Computed values

Compound; Symmetry; Functional; Result
Bi2Pd2Sr; #12; r2SCAN+rVV10; "bare Drude plasma energy 4.43 eV; lowest principal unscreened plasma frequency 4.26 eV; lowest plasmon energy 11.72 eV; plasmonic figure of merit −ε′/ε″ at 633 nm 0.03; solar absorptance α_s (opaque) 48 %; light transmittance τ_v of a 10 nm layer 33 %"
Bi2MgSc6; #189; r2SCAN meta-GGA; "bare Drude plasma energy 2.03 eV; lowest principal unscreened plasma frequency 1.63 eV; lowest plasmon energy 13.56 eV; solar absorptance α_s (opaque) 52 %; light transmittance τ_v of a 10 nm layer 39 %; energy width ΔE of the hyperbolic window 0.00 eV"
La2AgAl7; P-4m2; r2SCAN meta-GGA; "bare Drude plasma energy 2.48 eV; lowest principal unscreened plasma frequency 2.12 eV; lowest plasmon energy 13.24 eV; plasmonic figure of merit −ε′/ε″ at 633 nm 0.17; solar absorptance α_s (opaque) 37 %; light transmittance τ_v of a 10 nm layer 17 %"
Al2CIrTi3; #227; r2SCAN meta-GGA; "bare Drude plasma energy 1.58 eV; lowest plasmon energy 19.04 eV; solar absorptance α_s (opaque) 45 %; light transmittance τ_v of a 10 nm layer 27 %; mean interband ε″ (800–2500 nm) 42"
Bi3Pd12Sb; #123; r2SCAN meta-GGA; "bare Drude plasma energy 4.20 eV; lowest principal unscreened plasma frequency 3.96 eV; lowest plasmon energy 13.39 eV; plasmonic figure of merit −ε′/ε″ at 633 nm 0.20; solar absorptance α_s (opaque) 39 %; light transmittance τ_v of a 10 nm layer 16 %"
Ti5W; P-62m; r2SCAN meta-GGA; "bare Drude plasma energy 3.25 eV; lowest principal unscreened plasma frequency 3.09 eV; lowest plasmon energy 9.58 eV; plasmonic figure of merit −ε′/ε″ at 633 nm 0.19; solar absorptance α_s (opaque) 39 %; light transmittance τ_v of a 10 nm layer 19 %"
AuRh2Si4; #166; r2SCAN meta-GGA; "bare Drude plasma energy 6.33 eV; lowest principal unscreened plasma frequency 4.42 eV; lowest plasmon energy 18.91 eV; plasmonic figure of merit −ε′/ε″ at 633 nm 0.26; solar absorptance α_s (opaque) 39 %; light transmittance τ_v of a 10 nm layer 39 %"
Hf3Zr2Ni2; C2/m; r2SCAN meta-GGA; "bare Drude plasma energy 2.89 eV; lowest principal unscreened plasma frequency 2.43 eV; lowest plasmon energy 17.08 eV; plasmonic figure of merit −ε′/ε″ at 633 nm 0.14; solar absorptance α_s (opaque) 41 %; light transmittance τ_v of a 10 nm layer 22 %"
Nb12Pd3Ta; #47; r2SCAN meta-GGA; "bare Drude plasma energy 2.42 eV; lowest principal unscreened plasma frequency 2.02 eV; lowest plasmon energy 10.24 eV; plasmonic figure of merit −ε′/ε″ at 633 nm 0.29; solar absorptance α_s (opaque) 31 %; light transmittance τ_v of a 10 nm layer 13 %"
Ga2Hf5N3; #166; r2SCAN meta-GGA; "bare Drude plasma energy 3.37 eV; lowest principal unscreened plasma frequency 3.01 eV; lowest plasmon energy 15.77 eV; solar absorptance α_s (opaque) 42 %; light transmittance τ_v of a 10 nm layer 17 %; energy width ΔE of the hyperbolic window 0.00 eV"
SrAuIn4; Cmcm; r2SCAN meta-GGA; "bare Drude plasma energy 4.72 eV; lowest principal unscreened plasma frequency 4.36 eV; lowest plasmon energy 11.20 eV; plasmonic figure of merit −ε′/ε″ at 633 nm 0.73; solar absorptance α_s (opaque) 28 %; light transmittance τ_v of a 10 nm layer 20 %"
Hf3NiRhPdAl3; P-6; r2SCAN meta-GGA; "bare Drude plasma energy 3.21 eV; lowest principal unscreened plasma frequency 1.24 eV; lowest plasmon energy 16.97 eV; solar absorptance α_s (opaque) 43 %; light transmittance τ_v of a 10 nm layer 18 %; energy width ΔE of the hyperbolic window 0.49 eV"
PtRuY2; #123; r2SCAN meta-GGA; "bare Drude plasma energy 4.83 eV; lowest principal unscreened plasma frequency 4.55 eV; lowest plasmon energy 10.90 eV; plasmonic figure of merit −ε′/ε″ at 633 nm 0.13; solar absorptance α_s (opaque) 40 %; light transmittance τ_v of a 10 nm layer 35 %"
Cu3Si; I4/mmm; r2SCAN meta-GGA; "bare Drude plasma energy 7.41 eV; lowest principal unscreened plasma frequency 6.92 eV; plasmonic figure of merit −ε′/ε″ at 633 nm 1.5; solar absorptance α_s (opaque) 26 %; light transmittance τ_v of a 10 nm layer 38 %; mean interband ε″ (800–2500 nm) 33"
Mo8NbW2; #12; r2SCAN meta-GGA; "bare Drude plasma energy 7.17 eV; lowest principal unscreened plasma frequency 6.89 eV; lowest plasmon energy 10.98 eV; plasmonic figure of merit −ε′/ε″ at 633 nm 0.02; solar absorptance α_s (opaque) 34 %; light transmittance τ_v of a 10 nm layer 15 %"
Mg3Ag4Ge; I4/mmm; r2SCAN meta-GGA; "bare Drude plasma energy 6.15 eV; lowest principal unscreened plasma frequency 6.08 eV; lowest plasmon energy 9.57 eV; plasmonic figure of merit −ε′/ε″ at 633 nm 0.52; solar absorptance α_s (opaque) 28 %; light transmittance τ_v of a 10 nm layer 19 %"
C4Ti5V; #12; r2SCAN meta-GGA; "bare Drude plasma energy 2.59 eV; lowest principal unscreened plasma frequency 2.20 eV; lowest plasmon energy 12.65 eV; plasmonic figure of merit −ε′/ε″ at 633 nm 0.09; solar absorptance α_s (opaque) 46 %; light transmittance τ_v of a 10 nm layer 30 %"
CuTa2; #139; r2SCAN meta-GGA; "bare Drude plasma energy 6.24 eV; lowest principal unscreened plasma frequency 4.66 eV; lowest plasmon energy 20.19 eV; plasmonic figure of merit −ε′/ε″ at 633 nm 0.11; solar absorptance α_s (opaque) 36 %; light transmittance τ_v of a 10 nm layer 23 %"
Pt2AuBi8; C2/m; r2SCAN+rVV10; "bare Drude plasma energy 4.59 eV; lowest principal unscreened plasma frequency 4.20 eV; lowest plasmon energy 14.93 eV; plasmonic figure of merit −ε′/ε″ at 633 nm 0.72; solar absorptance α_s (opaque) 27 %; light transmittance τ_v of a 10 nm layer 18 %"
CHf2Ni; #63; r2SCAN meta-GGA; "bare Drude plasma energy 4.20 eV; lowest principal unscreened plasma frequency 2.09 eV; lowest plasmon energy 17.23 eV; solar absorptance α_s (opaque) 48 %; light transmittance τ_v of a 10 nm layer 25 %; energy width ΔE of the hyperbolic window 0.00 eV"
BiGa4Sb2Te; #121; r2SCAN+rVV10; "bare Drude plasma energy 3.49 eV; lowest principal unscreened plasma frequency 3.09 eV; lowest plasmon energy 1.17 eV; width of the transparent window on the high-energy side of the plasmon 0.00 eV; solar absorptance α_s (opaque) 59 %; light transmittance τ_v of a 10 nm layer 38 %"
AgGa3Sn4Sr2; #115; r2SCAN meta-GGA; "bare Drude plasma energy 4.95 eV; lowest principal unscreened plasma frequency 1.65 eV; lowest plasmon energy 12.13 eV; solar absorptance α_s (opaque) 38 %; light transmittance τ_v of a 10 nm layer 17 %; energy width ΔE of the hyperbolic window 0.33 eV"
AlPd12Y4; #229; r2SCAN meta-GGA; "bare Drude plasma energy 3.27 eV; lowest plasmon energy 10.06 eV; solar absorptance α_s (opaque) 44 %; light transmittance τ_v of a 10 nm layer 17 %; mean interband ε″ (800–2500 nm) 25"
TiPt2Zn; I4/mmm; r2SCAN meta-GGA; "bare Drude plasma energy 2.40 eV; lowest principal unscreened plasma frequency 2.06 eV; lowest plasmon energy 12.86 eV; solar absorptance α_s (opaque) 45 %; light transmittance τ_v of a 10 nm layer 15 %; energy width ΔE of the hyperbolic window 0.00 eV"
GeLaMgSi; #141; r2SCAN meta-GGA; "bare Drude plasma energy 3.09 eV; lowest principal unscreened plasma frequency 2.17 eV; lowest plasmon energy 14.36 eV; solar absorptance α_s (opaque) 46 %; light transmittance τ_v of a 10 nm layer 23 %; energy width ΔE of the hyperbolic window 0.00 eV"
HfIr6Sc; #123; r2SCAN meta-GGA; "bare Drude plasma energy 5.95 eV; lowest plasmon energy 13.76 eV; plasmonic figure of merit −ε′/ε″ at 633 nm 0.11; solar absorptance α_s (opaque) 36 %; light transmittance τ_v of a 10 nm layer 20 %; energy width ΔE of the hyperbolic window 0.00 eV"
CrPtTi2; #123; r2SCAN meta-GGA; "bare Drude plasma energy 4.74 eV; lowest principal unscreened plasma frequency 3.17 eV; lowest plasmon energy 11.23 eV; solar absorptance α_s (opaque) 41 %; light transmittance τ_v of a 10 nm layer 20 %; energy width ΔE of the hyperbolic window 0.00 eV"
Ta4MoC4; I4/m; r2SCAN meta-GGA; "bare Drude plasma energy 4.02 eV; lowest principal unscreened plasma frequency 3.37 eV; lowest plasmon energy 23.78 eV; solar absorptance α_s (opaque) 43 %; light transmittance τ_v of a 10 nm layer 21 %; energy width ΔE of the hyperbolic window 0.00 eV"
InMnRh2; #123; r2SCAN meta-GGA; "bare Drude plasma energy 4.58 eV; lowest principal unscreened plasma frequency 4.02 eV; lowest plasmon energy 12.72 eV; plasmonic figure of merit −ε′/ε″ at 633 nm 0.07; solar absorptance α_s (opaque) 45 %; light transmittance τ_v of a 10 nm layer 27 %"
KSn2; P63/mmc; r2SCAN meta-GGA; "bare Drude plasma energy 5.09 eV; lowest principal unscreened plasma frequency 4.76 eV; lowest plasmon energy 11.62 eV; plasmonic figure of merit −ε′/ε″ at 633 nm 0.82; solar absorptance α_s (opaque) 29 %; light transmittance τ_v of a 10 nm layer 30 %"
BaTiRuP2; I-4m2; r2SCAN meta-GGA; "bare Drude plasma energy 3.60 eV; lowest principal unscreened plasma frequency 1.76 eV; lowest plasmon energy 12.78 eV; solar absorptance α_s (opaque) 55 %; light transmittance τ_v of a 10 nm layer 39 %; energy width ΔE of the hyperbolic window 0.12 eV"
Ba3Pt4Sn4; Immm; r2SCAN meta-GGA; "bare Drude plasma energy 3.22 eV; lowest principal unscreened plasma frequency 1.89 eV; lowest plasmon energy 11.26 eV; plasmonic figure of merit −ε′/ε″ at 633 nm 0.55; solar absorptance α_s (opaque) 45 %; light transmittance τ_v of a 10 nm layer 44 %"